Calculated properties

Crystal; Symmetry; System; Theory; Volume [Å³ per atom]
Cd2Zn2Hg2S3Se3; #1; P1 order with 50% unlike pairs; DFT (r2SCAN); 25.1
V2CrRuN4; #156; -2.4% uniaxial strain along [1-100]; DFT (r2SCAN); 8.6